Calculated properties

compound  case  functional  remark  result
amorphous multicomponent oxide with In, Ga and Zn cations in a mole ratio of 1:3:2  In atom (bonded to 5 O; 3.45 Å from the defect) at an O vacancy (charge +2; the missing O was bonded to 1 In and 2 Ga; nearest metals Ga at 2.2 Å, In at 2.6 Å, Ga at 3.0 Å, Zn at 3.4 Å and In at 3.5 Å)  r2SCAN  such values missed their lab check, which had only other elements; a learned potential made the glass; includes a lasting rearrangement of the glass  C_Q (e²qQ/h) of ¹¹⁵In 239 MHz; ηQ 0.77
amorphous multicomponent oxide with In, Ga and Zn cations in a mole ratio of 10:1:1  In atom (bonded to 4 O; 3.68 Å from the defect) at interstitial H (charge -1; as H on metal; nearest metals In at 1.8 Å, In at 1.9 Å, Ga at 3.1 Å, Ga at 3.3 Å and In at 3.3 Å)  HSE06 on r²SCAN geometries  such values missed their lab check, which had only other elements; a learned potential made the glass; usually not the lowest form at this charge; includes a lasting rearrangement of the glass  C_Q (e²qQ/h) of ¹¹⁵In 170 MHz
amorphous multicomponent oxide with In, Ga and Zn cations in a mole ratio of 3:1:1  In atom (bonded to 5 O at 2.06 to 2.35 Å), pristine, quenched model 2  r2SCAN  such values missed their lab check, which had only other elements; a learned potential made the glass  C_Q (e²qQ/h) of ¹¹⁵In -262 MHz; ηQ 0.81
amorphous multicomponent oxide with In, Ga and Zn cations in a mole ratio of 4:1:1  In atom (bonded to 6 O at 2.05 to 2.27 Å), pristine, quenched model 2  r²SCAN with semicore states  such values missed their lab check, which had only other elements; a learned potential made the glass  C_Q (e²qQ/h) of ¹¹⁵In -150 MHz
underdense amorphous InGaZnO4 of density 5.53 g/cm³  In atom (bonded to 5 O; 2.64 Å from the defect) at interstitial H (charge -1; as a hydroxyl; nearest metals Zn at 2.4 Å, In at 2.5 Å, In at 2.5 Å, In at 2.6 Å and Ga at 2.9 Å)  HSE06 on r²SCAN geometries  such values missed their lab check, which had only other elements; a learned potential made the glass; it may ionize in a larger cell; metals trap two of the electrons, and in HSE06 such forms are almost never as stable as charge +1  C_Q (e²qQ/h) of ¹¹⁵In 361 MHz
amorphous multicomponent oxide with In, Ga and Zn cations in a mole ratio of 2:2:1  In atom (bonded to 6 O at 2.06 to 2.64 Å), pristine, quenched model 6  HSE06 on r²SCAN geometries  such values missed their lab check, which had only other elements; a learned potential made the glass  C_Q (e²qQ/h) of ¹¹⁵In -158 MHz
amorphous multicomponent oxide with In, Ga and Zn cations in a mole ratio of 2:1:1  In atom (bonded to 6 O at 2.11 to 2.43 Å), pristine, quenched model 7  HSE06 on r²SCAN geometries  such values missed their lab check, which had only other elements; a learned potential made the glass  C_Q (e²qQ/h) of ¹¹⁵In -144 MHz
amorphous multicomponent oxide with In, Ga and Zn cations in a mole ratio of 5:1:3  In atom (bonded to 6 O; 3.91 Å from the defect) at an O vacancy holding one H (charge -1; as H on metal; the missing O was bonded to 2 In, 1 Ga and 1 Zn; nearest metals Ga at 2.0 Å, In at 2.2 Å, In at 2.2 Å, Zn at 2.3 Å and In at 3.4 Å)  HSE06 on r²SCAN geometries  such values missed their lab check, which had only other elements; a learned potential made the glass; it may ionize in a larger cell; metals trap two of the electrons, and in HSE06 such forms are almost never as stable as charge +1  C_Q (e²qQ/h) of ¹¹⁵In -93 MHz
amorphous In-Zn mixed oxide with a molar In-to-Zn ratio of 5:1  In atom (bonded to 5 O at 2.03 to 2.43 Å), pristine, quenched model 1  LAK on r²SCAN geometries  such values missed their lab check, which had only other elements; a learned potential made the glass  C_Q (e²qQ/h) of ¹¹⁵In 233 MHz
amorphous In-Ga-Zn oxide (In:Ga:Zn = 3:2:1)  In atom (bonded to 5 O; 3.94 Å from the defect) at interstitial H (charge +1; as a hydroxyl; nearest metals Zn at 2.4 Å, Ga at 2.5 Å, In at 2.6 Å, In at 2.9 Å and Ga at 3.0 Å)  LAK on r²SCAN geometries  such values missed their lab check, which had only other elements; a learned potential made the glass  C_Q (e²qQ/h) of ¹¹⁵In 264 MHz
amorphous multicomponent oxide with In, Ga and Zn cations in a mole ratio of 2:1:2  In atom (bonded to 6 O; 2.77 Å from the defect) at interstitial H (charge -1; as a hydroxyl; nearest metals In at 2.6 Å, Zn at 2.7 Å, In at 2.7 Å, In at 2.7 Å and In at 2.8 Å)  r2SCAN  such values missed their lab check, which had only other elements; a learned potential made the glass; it may ionize in a larger cell; metals trap two of the electrons, and in HSE06 such forms are almost never as stable as charge +1; includes a lasting rearrangement of the glass  C_Q (e²qQ/h) of ¹¹⁵In -202 MHz; ηQ 0.84
amorphous In-Zn mixed oxide with a molar In-to-Zn ratio of 1:1  In atom (bonded to 5 O; 3.69 Å from the defect) at interstitial H (charge -1; as H on metal; nearest metals Zn at 1.7 Å, In at 1.8 Å, Zn at 2.7 Å, Zn at 2.8 Å and Zn at 2.8 Å)  HSE06 on r²SCAN geometries  such values missed their lab check, which had only other elements; a learned potential made the glass; usually not the lowest form at this charge; the sign means little, as η is near 1  C_Q (e²qQ/h) of ¹¹⁵In 268 MHz